DFT results

At the r2SCAN meta-GGA level, the (1 1 0) facet of CaMg4La5 (P4/mmm) (8.3 Å thick) shows a work function of 3.1 eV.